First-principles data

Calculations on electrons in rhombohedral SrZrB2O6 [R-3] with HSE06+SOC yield a Seebeck coefficient at 600 K and a carrier concentration of 1e+18 cm⁻³ of -771 μV K⁻¹, a Seebeck coefficient at 600 K and a carrier concentration of 1e+19 cm⁻³ of -573 μV K⁻¹, a Seebeck coefficient at 600 K and a carrier concentration of 1e+20 cm⁻³ of -375 μV K⁻¹ and a Seebeck coefficient at 600 K and a carrier concentration of 1e+21 cm⁻³ of -182 μV K⁻¹. With HSE06+SOC, we obtain for electrons in CuAu-ordered GaAs0.5P0.5 a Seebeck coefficient at 600 K and a carrier concentration of 1e+18 cm⁻³ of -543 μV K⁻¹, a Seebeck coefficient at 600 K and a carrier concentration of 1e+19 cm⁻³ of -354 μV K⁻¹, a Seebeck coefficient at 600 K and a carrier concentration of 1e+20 cm⁻³ of -207 μV K⁻¹ and a Seebeck coefficient at 600 K and a carrier concentration of 1e+21 cm⁻³ of -91 μV K⁻¹. With HSE06+SOC, we obtain for holes in tetragonal PtFeTi2Sb2 [I-42d] a Seebeck coefficient at 600 K and a carrier concentration of 1e+18 cm⁻³ of 765 μV K⁻¹, a Seebeck coefficient at 600 K and a carrier concentration of 1e+19 cm⁻³ of 567 μV K⁻¹, a Seebeck coefficient at 600 K and a carrier concentration of 1e+20 cm⁻³ of 373 μV K⁻¹ and a Seebeck coefficient at 600 K and a carrier concentration of 1e+21 cm⁻³ of 196 μV K⁻¹. With HSE06+SOC, we obtain for electrons in AgInGeS4 [I-4] a Seebeck coefficient at 600 K and a carrier concentration of 1e+18 cm⁻³ of -415 μV K⁻¹, a Seebeck coefficient at 600 K and a carrier concentration of 1e+19 cm⁻³ of -224 μV K⁻¹ and a Seebeck coefficient at 600 K and a carrier concentration of 1e+20 cm⁻³ of -77 μV K⁻¹. With HSE06+SOC, we obtain for electrons in Ag2ZnSiTe4 [I-4] a Seebeck coefficient at 600 K and a carrier concentration of 1e+18 cm⁻³ of -462 μV K⁻¹, a Seebeck coefficient at 600 K and a carrier concentration of 1e+19 cm⁻³ of -283 μV K⁻¹, a Seebeck coefficient at 600 K and a carrier concentration of 1e+20 cm⁻³ of -147 μV K⁻¹ and a Seebeck coefficient at 600 K and a carrier concentration of 1e+21 cm⁻³ of -64 μV K⁻¹. With r2SCAN+SOC, we obtain for holes in monoclinic GaIn2BiS6 [P21/m] a Seebeck coefficient at 600 K and a carrier concentration of 1e+18 cm⁻³ of 734 μV K⁻¹, a Seebeck coefficient at 600 K and a carrier concentration of 1e+19 cm⁻³ of 536 μV K⁻¹, a Seebeck coefficient at 600 K and a carrier concentration of 1e+20 cm⁻³ of 338 μV K⁻¹ and a Seebeck coefficient at 600 K and a carrier concentration of 1e+21 cm⁻³ of 147 μV K⁻¹. Calculations on holes in orthorhombic WMgSr2N4 [Pmmn] with HSE06+SOC yield a Seebeck coefficient at 600 K and a carrier concentration of 1e+18 cm⁻³ of 752 μV K⁻¹, a Seebeck coefficient at 600 K and a carrier concentration of 1e+19 cm⁻³ of 554 μV K⁻¹, a Seebeck coefficient at 600 K and a carrier concentration of 1e+20 cm⁻³ of 359 μV K⁻¹ and a Seebeck coefficient at 600 K and a carrier concentration of 1e+21 cm⁻³ of 180 μV K⁻¹. With r2SCAN+SOC, we obtain for electrons in monoclinic CdAg4Si2S7 [Cc] a Seebeck coefficient at 600 K and a carrier concentration of 1e+18 cm⁻³ of -402 μV K⁻¹, a Seebeck coefficient at 600 K and a carrier concentration of 1e+19 cm⁻³ of -212 μV K⁻¹ and a Seebeck coefficient at 600 K and a carrier concentration of 1e+20 cm⁻³ of -71 μV K⁻¹. Calculations on electrons in monoclinic CuGeSiP3 [Cm] with r2SCAN+SOC (remark: The undoped crystal's own electrons and holes change the coefficient by 10 μV/K or more up to 10²⁰ per cm³ at 300 K, up to 10²⁰ at 600 K and up to 10²⁰ at 900 K, and the second set's often at heavier doping and lower temperature too. Those values hang on the overlap, and on giving electrons and holes the same relaxation time. r2SCAN can close a real gap. HSE06 gives these bands a gap of 0.37 eV) yield a Seebeck coefficient at 600 K and a carrier concentration of 1e+18 cm⁻³ of -28 μV K⁻¹, a Seebeck coefficient at 600 K and a carrier concentration of 1e+19 cm⁻³ of -34 μV K⁻¹, a Seebeck coefficient at 600 K and a carrier concentration of 1e+20 cm⁻³ of -88 μV K⁻¹ and a Seebeck coefficient at 600 K and a carrier concentration of 1e+21 cm⁻³ of -79 μV K⁻¹. With HSE06+SOC, we obtain for holes in PtSnSe [Pca21] a Seebeck coefficient at 600 K and a carrier concentration of 1e+18 cm⁻³ of 638 μV K⁻¹, a Seebeck coefficient at 600 K and a carrier concentration of 1e+19 cm⁻³ of 457 μV K⁻¹, a Seebeck coefficient at 600 K and a carrier concentration of 1e+20 cm⁻³ of 266 μV K⁻¹ and a Seebeck coefficient at 600 K and a carrier concentration of 1e+21 cm⁻³ of 99 μV K⁻¹. With r2SCAN+SOC, we obtain for electrons in Cu3AsS4 [I-42m] (remark: The undoped crystal's own electrons and holes change the coefficient by 10 μV/K or more up to 10¹⁹ per cm³ at 300 K, up to 10²⁰ at 600 K and up to 10²⁰ at 900 K, and the second set's often at heavier doping and lower temperature too. Those values, of which some even have their sign reversed, hang on the overlap, and on giving electrons and holes the same relaxation time. r2SCAN can close a real gap. HSE06 gives these bands a gap of 0.72 eV) a Seebeck coefficient at 600 K and a carrier concentration of 1e+18 cm⁻³ of 36 μV K⁻¹, a Seebeck coefficient at 600 K and a carrier concentration of 1e+19 cm⁻³ of 25 μV K⁻¹, a Seebeck coefficient at 600 K and a carrier concentration of 1e+20 cm⁻³ of -59 μV K⁻¹ and a Seebeck coefficient at 600 K and a carrier concentration of 1e+21 cm⁻³ of -64 μV K⁻¹. Calculations on electrons in monoclinic ScYO2Se [P21/m] with r2SCAN+SOC yield a Seebeck coefficient at 600 K and a carrier concentration of 1e+18 cm⁻³ of -618 μV K⁻¹, a Seebeck coefficient at 600 K and a carrier concentration of 1e+19 cm⁻³ of -420 μV K⁻¹, a Seebeck coefficient at 600 K and a carrier concentration of 1e+20 cm⁻³ of -230 μV K⁻¹ and a Seebeck coefficient at 600 K and a carrier concentration of 1e+21 cm⁻³ of -81 μV K⁻¹. With HSE06+SOC, we obtain for holes in trigonal ordered Mg0.5Zn0.5O [P3m1] a Seebeck coefficient at 600 K and a carrier concentration of 1e+18 cm⁻³ of 817 μV K⁻¹, a Seebeck coefficient at 600 K and a carrier concentration of 1e+19 cm⁻³ of 619 μV K⁻¹, a Seebeck coefficient at 600 K and a carrier concentration of 1e+20 cm⁻³ of 422 μV K⁻¹ and a Seebeck coefficient at 600 K and a carrier concentration of 1e+21 cm⁻³ of 233 μV K⁻¹. Calculations on electrons in monoclinic Cd3O2Cl2 [P21/c] with HSE06+SOC yield a Seebeck coefficient at 600 K and a carrier concentration of 1e+18 cm⁻³ of -409 μV K⁻¹, a Seebeck coefficient at 600 K and a carrier concentration of 1e+19 cm⁻³ of -218 μV K⁻¹ and a Seebeck coefficient at 600 K and a carrier concentration of 1e+20 cm⁻³ of -72 μV K⁻¹. With HSE06+SOC, we obtain for electrons in trigonal lutetium oxysulfide (Lu2O2S) [P-3m1] a Seebeck coefficient at 600 K and a carrier concentration of 1e+18 cm⁻³ of -565 μV K⁻¹, a Seebeck coefficient at 600 K and a carrier concentration of 1e+19 cm⁻³ of -371 μV K⁻¹, a Seebeck coefficient at 600 K and a carrier concentration of 1e+20 cm⁻³ of -201 μV K⁻¹ and a Seebeck coefficient at 600 K and a carrier concentration of 1e+21 cm⁻³ of -79 μV K⁻¹. With HSE06, we obtain for electrons in Rb2LiDyBr6 [Fm-3m] a Seebeck coefficient at 600 K and a carrier concentration of 1e+18 cm⁻³ of -748 μV K⁻¹, a Seebeck coefficient at 600 K and a carrier concentration of 1e+19 cm⁻³ of -550 μV K⁻¹, a Seebeck coefficient at 600 K and a carrier concentration of 1e+20 cm⁻³ of -353 μV K⁻¹ and a Seebeck coefficient at 600 K and a carrier concentration of 1e+21 cm⁻³ of -169 μV K⁻¹.